r2SCAN predicts that ThSiSe (I4/mmm) has a mean atomic volume of 24 Å^3/atom.
r2SCAN+U gives LiMg14Ni4TcO20 (P-1) a D_calc of 4.49 g/cm3 and a decomposition energy (negative if stable) of 31 meV atom⁻¹.
r2SCAN predicts that Ba1 O4 Rb1 Sb1 (P2_12_12_1) has a bulk modulus of 50 GPa.
r2SCAN predicts that Ir1 Mo1 Pt14 S16 (Cm) has a largest atom-resolved magnetic moment of 1.88 Bohr magnetons, a magnetization of 0.00 T and an energy advantage of parallel spin alignment over the best alternative arrangement of -1 meV per magnetic atom.